{"compound": "gaseous FeI2⁻", "system": "quartet, anion of: iron diiodide", "method": "ωB97X-D3(BJ)", "net Hirshfeld charge on the Fe atom [e]": -0.13, "Hirshfeld charge per I atom [e]": -0.44, "spin population (Hirshfeld) of the iron atom": 2.89, "integrated spin density on each I atom (Hirshfeld partitioning)": 0.06}
{"compound": "gaseous FeCl⁻", "system": "quintet, anion of: iron monochloride", "method": "ωB97X-D3(BJ)", "net Hirshfeld charge on the Fe atom [e]": -0.52, "net Hirshfeld charge on the Cl atom [e]": -0.48, "spin population (Hirshfeld) of the iron atom": 3.90, "spin population (Hirshfeld) of the chlorine atom": 0.10}